non-crystalline HfO2 carrying 6.7 fluorine atoms per nm² of surface, Si atom (bonded to 2 N and 2 C) of intact adsorbed SiMe2(NMe2)2, adsorbed at a surface density of 0.84 × 10¹⁴ per cm²; r2SCAN ΔSCF on r2SCAN+rVV10 geometries (remark: its lab check passed, but had no case like this; one small patch, and a learned potential made the glass; the surface is metastable, as it has a lower form); binding energy E_b of the silicon 2p3/2 level with respect to the vacuum level of the surface without adsorbates (calibrated to one measured line): 107.49 eV
alpha-quartz SiO2, Na–B complex (Na_{i}–B_{Si}), charge -1, spin 1/2, about C1 symmetry, nucleus: Si with 4 O at 1.66 to 1.75 Å, with the most spin; PBEsol on HSE06 geometries (remark: this charge is never the stable one); local spin population from Voronoi analysis: 0.448 electrons